First-principles data

(100)-oriented Sc2SnO2 surface in #139, thickness t = 5.3 Å by PBEsol -> mean distance to the nearest neighbour 2.185 Å, distance between the film's outermost nuclei 3.795 Å, shortest distance between two atoms 1.980 Å
Mn3Sb2 in R-3m, (10-11) surface, 4.5 Å film by PBEsol (remark: doubtful) -> mean distance to the nearest neighbour 2.503 Å, distance between the film's outermost nuclei 3.854 Å, shortest distance between two atoms 2.406 Å
BaAu3Ge, (100) film, about 12 Å thick (on the ordered crystal's own axes), with Zn for the outermost Au by PBEsol -> mean distance to the nearest neighbour 2.703 Å, height between the outermost atoms 9.750 Å, distance from a replaced site to the nearest atom of the rest of the film 2.513 Å
tantalum nitride (TaN) in #189, (10-10) face, thickness t = 16.5 Å by r²SCAN -> mean distance to the nearest neighbour 2.084 Å, distance between the film's outermost nuclei 14.69 Å, shortest distance between two atoms 2.041 Å
(110)-oriented ZrPtZn2 surface in #216, thickness t = 4.5 Å by r²SCAN -> mean distance to the nearest neighbour 2.616 Å, distance between the film's outermost nuclei 3.206 Å, shortest distance between two atoms 2.567 Å
(100)-oriented HfTa2N surface in #129, thickness t = 9.8 Å by r²SCAN -> mean distance to the nearest neighbour 2.288 Å, distance between the film's outermost nuclei 8.195 Å, shortest distance between two atoms 1.971 Å
(010)-oriented MoRuGe4 surface in #11, thickness t = 7.0 Å by r²SCAN -> mean distance to the nearest neighbour 2.511 Å, distance between the film's outermost nuclei 5.586 Å, shortest distance between two atoms 2.403 Å
(110)-oriented TiMnRh2 surface in #123, thickness t = 4.3 Å by PBEsol -> mean distance to the nearest neighbour 2.488 Å, distance between the film's outermost nuclei 2.272 Å, shortest distance between two atoms 2.464 Å
(101)-oriented RhIn2 surface in #140, thickness t = 4.3 Å by PBEsol (remark: doubtful: the cells may differ in a second way, such as a distortion that only some of them made, so their differences needn't come from the stated change) -> mean distance to the nearest neighbour 2.665 Å, distance between the film's outermost nuclei 2.524 Å, shortest distance between two atoms 2.665 Å
(110)-oriented PtPS surface in #198, thickness t = 8.2 Å by PBEsol -> mean distance to the nearest neighbour 2.196 Å, distance between the film's outermost nuclei 7.866 Å, shortest distance between two atoms 2.077 Å
NiAg2Al4 in I4mm, (100) surface, 7.1 Å film by PBEsol -> mean distance to the nearest neighbour 2.565 Å, shortest distance between two atoms 2.331 Å
ScCo4Sn2Ge4 in I-42m, (100) surface, 9.7 Å film by r²SCAN -> mean distance to the nearest neighbour 2.369 Å, distance between the film's outermost nuclei 8.563 Å, shortest distance between two atoms 2.258 Å